Calculations on the O atom (of those within 4 Å) whose 1s level changes most at an O vacancy (charge 0) in amorphous In-Ga-O with In:Ga = 1:2 with HSE06 ΔSCF on r2SCAN geometries (remark: not checked against measurements; a learned potential made the glass; some sites may ionize in a larger cell; some sites include a lasting rearrangement of the glass) yield an avg. ΔBE(O 1s) (33 sites, vs. mean O BE of the defect-free film) of -0.14 eV, a XPS binding-energy shift of O 1s from the oxygen average in the defect-free film (lowest value among 33 sites) of -1.12 eV, a ΔBE(O 1s) relative to the O mean in the defect-free film (max of 33 sites) of 0.85 eV, an O 1s binding energy shift scatter (1σ, 33 sites) of 0.49 eV, an avg. ΔBE(O 1s) (4 sites bonded to 3 Ga, vs. mean O BE of the defect-free film) of 0.35 eV and an O 1s core-level binding energy shift relative to the O average in the defect-free film, averaged over the 9 sites bonded to 2 In and 1 Ga of -0.56 eV.